DFT results

| Formula | Symmetry | System | Functional | Calculated lowest direct bandgap [eV] | experiment |
|---|---|---|---|---|---|
| rhombohedral ordered InGa0.5Al0.5O3 | R3 | -3% uniaxial deformation along [11-20] | HSE06@PBE | 3.817 | - |
| trigonal ordered In0.5Ga0.5P | P3m1 | +2% uniaxial deformation along [11-20] | HSE06@PBE | 1.283 | unstrained In0.5Ga0.5P (alloy, F-43m): band gap = 1.85 eV (direct) |